Simulation summary

[PBEsol at r²SCAN's lattice] GaAs, nitrogen incorporated on the arsenic sublattice next to an arsenic vacancy, charge state +1, C1 symmetry (remark: the cell may be too small): bond length N-Ga (the shortest at the defect, 64-site cell, one k-point) = 1.967 Å